{"formula": "Ca2IrZn6", "sg": "P-3m1", "xc": "r2SCAN meta-GGA", "E_f [eV per atom]": -0.33}